[r²SCAN] KAlSbH (space group R3m, no. 160), under biaxial strain of +2% in the (0001) plane, other dimensions fixed: mean nearest-neighbor separation = 2.214 Å, shortest center-to-vertex distance in the K coordination polyhedron = 2.825 Å, maximum first-shell K–neighbour separation r_max = 2.825 Å
[GGA-PBEsol] CdAl4P4Te (space group R3m, no. 160), [11-20] axis strained uniaxially by +1% (remark: doubtful: the gap is so narrow that the bands may be crossed or inverted): theoretical Eg (direct) = 0.803 eV
[DFT-LDA] CoFI (space group P2_1/m, no. 11) (remark: doubtful: it includes the strain energy of another functional's geometry): formation energy per atom = -0.9 eV atom⁻¹
[GGA-PBEsol] CaGa3Al4 (space group P4/mmm, no. 123): incompressibility = 64 GPa
[HISS] MgCd2Hg2Se5 (space group I-4m2), -2.4% uniaxial strain along [110]: theoretical Eg (direct) = 1.247 eV, elastic strain energy = 1.417 meV atom⁻¹, uniaxial stress (tension positive) = -0.647 GPa
[HSE] Ba2CaO3 (space group Immm, no. 71): V/N = 19 Å³/atom
[PET-OMAD-S (machine-learned potential)] As4Te3 (space group R-3m, no. 166): formation energy per atom = 0.0 eV atom⁻¹
[PBEsol+U] SrCu3O4 (space group Cmmm, no. 65): density of electronic states g(E) within roughly 0.2 eV on either side of the Fermi level = 0.253 states/eV per atom, spin polarisation in the vicinity of the Fermi level = -14.70 %, largest local magnetic moment (spin contribution) = 0.584 Bohr magnetons
[MACE-MPA-0 (machine-learned potential)] Pb2HfSnO6 (space group Imm2): V/N = 16 Å³/atom
[GGA-PBEsol] NbCoSi (space group P-62m, no. 189) (remark: doubtful): room-temperature resistivity = 145 μΩ-cm
[r²SCAN] Cs2KI3 (space group P-3m1) (remark: without LO-TO splitting): highest optical phonon frequency at Γ = 110 cm^-1
[r2SCAN+SOC] Ti2MoAlN2 (space group Imm2, no. 44), P = 8 GPa: density of electronic states g(E) within roughly 0.2 eV on either side of the Fermi level = 0.623 states/eV per atom